formula, space group, case, method, density of states within about 0.2 eV of the Fermi level [states/eV per atom], "uniaxial stress, positive in tension [GPa]"
InCu₂Y₂, P4/mbm, +2.4% uniaxial strain along [110], r2SCAN+rVV10, 0.726, 2.020